GGA-PBE gives MgCdZn2O4 in P3m1 a hole mass (harmonic mean over directions) of 0.533 m_e, a shear modulus (Hill average) of 32.61 GPa, a Young's modulus (Hill average) of 89.18 GPa, an elastic constant C11 of 156.0 GPa and an elastic constant C12 of 87.60 GPa.